DFT results

1. Mn3Se2S2 (space group P-1): r2SCAN energy of formation -0.88 eV per atom
2. MgMn$_{4}$O$_{8}$ (space group C2/m): r2SCAN+U energy of formation -2.06 eV per atom
3. Ba$_{2}$Cu$_{5}$Zn$_{12}$ (space group R$\bar{3}$m): r2SCAN energy of formation -0.13 eV per atom
4. KNaRuCl$_{6}$ (space group P$\bar{3}$1c): r2SCAN+rVV10 energy of formation -1.42 eV per atom
5. ZnAl$_{2}$SiO$_{6}$ (space group C2/c): r2SCAN energy of formation -2.83 eV per atom
6. TiPdPtZn (space group I$\bar{4}$m2): r2SCAN energy of formation -0.79 eV per atom
7. RaHgAs2O7 (space group P-1): r2SCAN energy of formation -1.64 eV per atom
8. SrCu$_{3}$Pd$_{4}$O$_{12}$ (space group Im$\bar{3}$): r2SCAN energy of formation -0.86 eV per atom
9. Mn2Te6Tl3U (space group No. 12): r2SCAN+rVV10 energy of formation -0.57 eV per atom
10. SrIr$_{6}$In$_{6}$ (space group Immm): r2SCAN energy of formation -0.25 eV per atom
11. KNaZrS$_{3}$ (space group C2/c): r2SCAN+rVV10 energy of formation -1.68 eV per atom
12. La3Co7Pt2 (space group R-3m): r2SCAN energy of formation -0.17 eV per atom